Crystal  Case  Theory  C-I bond distance [Å]  C-F bond distance [Å]  C–C separation [Å]
gaseous CF2ICF2I  name: tetrafluoro-1,2-diiodoethane  ωB97X-D3(BJ)  2.134  1.341  1.548